## Cs2CeCu3F12 in R-3m
DFT (r2SCAN) results
electron density-of-states effective mass: 35 m0
effective density of states at the conduction band edge at 300 K: 5.2e+21 cm^-3
CB1–CB2 separation within the CBM spin channel: 0.19 eV
energy of the opposite-spin conduction band minimum above the CBM: 0.01 eV
hole eff. mass: 17 m0
m_h* (DOS): 8.4 m0

## BaZnOTe in P6_3mc
r²SCAN+rVV10 results
shear modulus μ: 20.8 GPa
Young's modulus: 54.8 GPa
Poisson ratio (ν): 0.32
ρ: 5.67 g/cc
K: 49.4 GPa
A_U: 0.16

## Cd2PbSb2 in P-3m1
r²SCAN+rVV10 results
enthalpy of formation: -0.1 eV atom⁻¹

## Ni4AlGe3 in Cm
DFT (r2SCAN) results
elastic stiffness constant C44: 82.3 GPa
elastic stiffness constant C55: 61.3 GPa
elastic stiffness constant C66: 78.9 GPa
elastic stiffness constant C15: -3.9 GPa
elastic stiffness constant C25: 2.5 GPa
elastic stiffness constant C35: -29.3 GPa

## Ba3Zn2Sn2 in C2/m
DFT (r2SCAN) results
intensity reflection coefficient at 450 nm: 40 %
intensity reflection coefficient at 550 nm: 46 %
intensity reflection coefficient at 633 nm: 43 %
intensity reflection coefficient at 650 nm: 43 %

## Cs2BeGeSe4 in Fddd
r²SCAN+rVV10 results
avg. Bader charge (Cs): 0.82 e
avg. Bader charge (Be): 1.63 e
avg. Bader charge (Ge): 1.07 e
avg. Bader charge (Se): -1.08 e

## LiSO3Cl in C2/m
r²SCAN+rVV10 results
m_e*: 1.50 m0

## YbBr2 in Pbcn
hybrid DFT (HSE06) results
theoretical direct band gap: 3.19 eV
theoretical band gap with SOC: 2.57 eV
theoretical E_g^dir (with SOC): 2.57 eV

## Y2SiSe in C2/c
DFT (r2SCAN) results
intraband plasma frequency: 1.89 eV
RMS Fermi velocity: 5.13 ×10⁵ m/s
product of electrical resistivity ρ and carrier mean free path λ: 73.7 ×10⁻¹⁶ Ω m²
minimum unscreened plasma frequency: 1.72 eV
maximum plasma frequency: 2.08 eV
ρλ product along the best axis: 61.1 ×10⁻¹⁶ Ω m²

## C9H7BrO2 in P1
r²SCAN+rVV10 results
Pugh ratio (K/G): 2.67
v_l: 3.28 km s⁻¹
transverse acoustic velocity: 1.64 km s⁻¹
Debye-averaged speed of sound: 1.84 km s⁻¹
θ_D: 255 K
κ_ph,min: 0.79 W/(m·K)

## Ni6ZnIn in P4/mmm
DFT (r2SCAN) results
enthalpy of formation: -0.1 eV atom⁻¹

## Cs2SrSn2Se4 in C2/m
r²SCAN+rVV10 shifted to the HSE06 gap results
theoretical optical absorption onset relative to E_g: 0.18 eV
direct absorption edge (α = 10 μm⁻¹): 2.03 eV
ideal solar cell efficiency for a 0.5 μm thick absorber with direct absorption only: 27.2 %

## K2CeMgSe4 in P2/m
r²SCAN+rVV10 results
m_e*: 43.00 m0

## Cd2Ge7O16 in P-4b2
DFT (r2SCAN) results
shear modulus μ: 41.7 GPa
Young's modulus: 113 GPa
Poisson ratio (ν): 0.36
ρ: 5.54 g/cc
K: 131 GPa
A_U: 0.66
lab value: density 5.6 g/cm³

## Ba3Pd4Ge4 in Immm
DFT (r2SCAN) results
bandwidth of hyperbolic dispersion: 0.00 eV
average interband contribution to Im(ε) in the 800–2500 nm range: 28

## Ag2FeO4 in Fddd
r²SCAN+U results
nearest-neighbour bond length d(Fe–O): 1.86 Å
nearest-neighbour bond length d(Ag–O): 2.04 Å